DFT results

Q: What does r²SCAN give for RhPd3In3Ga (space group P4/nmm)?
A: The magnetic moment is 0.0 μB per atom.

Q: What does r²SCAN give for La2Hg5Ga3 (space group Cmmm)?
A: The magnetic moment is 0.0 μB per atom.

Task: estimate the r²SCAN result for AgVOF4 (space group P21/c).
Answer: magnetic moment 0.0 μB per atom

Task: estimate the HSE06 result for Mg4ZnO5 (space group I4/mmm).
Answer: magnetic moment 0.0 μB per atom

Task: estimate the r2SCAN+D4 result for Sb2TeSe2 (space group P-3c1, No. 165).
Answer: magnetic moment 0.0 μB per atom

Task: estimate the HSEsol result for Na2GaAlSe4 (space group I-42m, No. 121).
Answer: magnetic moment 0.0 μB per atom

Q: What does r2SCAN+rVV10 give for SbC2N2F5 (space group Cmcm, No. 63)?
A: The magnetic moment is 0.0 μB per atom.

Task: estimate the r2SCAN+rVV10 result for Pb7LaGdTh7Cl48 (space group P1) (remark: the magnetic order is undecided).
Answer: magnetic moment 0.1 μB per atom

Q: What does r2SCAN+rVV10 give for K2Ti2O5 (potassium dititanate) (space group C2/m, No. 12)?
A: The magnetic moment is 0.0 μB per atom.

Task: estimate the HSE06 result for LiAlO2 (lithium aluminate) (space group C2/c, No. 15).
Answer: magnetic moment 0.0 μB per atom

Q: What does HSEsol give for Hg10Zn6BeTcO18 (space group P1, No. 1) (remark: the magnetic order is undecided)?
A: The magnetic moment is 0.1 μB per atom.

Q: What does r2SCAN+U give for Ba5V5O14 (space group P-3m1, No. 164) (remark: the magnetic order is undecided)?
A: The magnetic moment is 0.3 μB per atom.

Q: What does r²SCAN give for Ag10Tc(PO4)4F (space group I-4, No. 82) (remark: the magnetic order is undecided)?
A: The magnetic moment is 0.1 μB per atom.

Q: What does r²SCAN give for Sr2MnFe3As4 (space group P42/mcm, No. 132)?
A: The magnetic moment is 0.0 μB per atom.

Task: estimate the r2SCAN+rVV10 result for Sr3PbSe4 (space group I-43m, No. 217).
Answer: magnetic moment 0.0 μB per atom

Q: What does r2SCAN+rVV10 give for Cs2CdZnBi2 (space group Ibam, No. 72)?
A: The magnetic moment is 0.0 μB per atom.

Task: estimate the r²SCAN result for InZr2N3 (space group P-3m1).
Answer: magnetic moment 0.0 μB per atom

Task: estimate the r²SCAN result for LaReBeB3 (space group Pbam, No. 55).
Answer: magnetic moment 0.0 μB per atom

Q: What does r²SCAN give for Ca2WTeO8 (space group P2/c, No. 13)?
A: The magnetic moment is 0.0 μB per atom.

Q: What does HSE06 give for ordered Mg0.2Zn0.8O (space group Pna21, No. 33)?
A: The magnetic moment is 0.0 μB per atom.

Q: What does r²SCAN give for KBa3Ge2Ta2O12 (space group Pn-3m, No. 224)?
A: The magnetic moment is 0.0 μB per atom.

Q: What does rev-vdW-DF2 give for BaSrAs (space group R-3m, No. 166)?
A: The magnetic moment is 0.0 μB per atom.

Task: estimate the HSE06 result for Sr5AgAs3 (space group P63/mcm).
Answer: magnetic moment 0.0 μB per atom

Q: What does r²SCAN give for Ni3InN (space group Cmcm)?
A: The magnetic moment is 0.0 μB per atom.

Q: What does HSE06 give for Cu2Nb8O21 (space group C2/m, No. 12)?
A: The magnetic moment is 0.0 μB per atom.

Task: estimate the r2SCANh result for MgCd2ZnO4 (space group Imma, No. 74).
Answer: magnetic moment 0.0 μB per atom

Q: What does r²SCAN give for TiTa2C2 (space group C2/c, No. 15)?
A: The magnetic moment is 0.0 μB per atom.

Q: What does r2SCAN+rVV10 give for Na6Ag4Mg5Si5O20 (space group I-4, No. 82)?
A: The magnetic moment is 0.0 μB per atom.

Q: What does r²SCAN give for TaAsO5 (space group Ama2, No. 40)?
A: The magnetic moment is 0.0 μB per atom.

Q: What does r2SCAN+U give for Sr8GaV3O16 (space group C2/m, No. 12) (remark: the magnetic order is undecided)?
A: The magnetic moment is 0.1 μB per atom.

Task: estimate the r2SCAN+rVV10 result for Zn3WO6 (space group R3).
Answer: magnetic moment 0.0 μB per atom

Q: What does r²SCAN give for TiFeCo2 (space group P4/mmm)?
A: The magnetic moment is 1.4 μB per atom.